Computed values

Within RPBE on rescaled r2SCAN geometries, S migration by the interstitial mechanism in TaSi2 (P6222) (at rest S takes a site of Si and pushes that atom out) (remark: not checked against measurements; reaching this path from the most stable site may cost more) is found to have a migration energy Em along [001] excluding zero-point energy of 0.63 eV and a migration energy Em along [001] including r2SCAN ZPE of 0.61 eV. Cl_i migration in ruthenium oxide (RuO2) (P42/mnm, No. 136) (in its equilibrium configuration Cl kicks out a host O atom and occupies its site) was studied in RPBE on rescaled r2SCAN geometries (remark: not checked against measurements; run without spin, though r2SCAN would give the crystal moments; an unconverged hop may be higher; reaching this path from the most stable site may cost more), where its migration energy Em along [001] excluding zero-point energy equals 1.03 eV and its migration energy Em along [001] including r2SCAN ZPE equals 1.01 eV.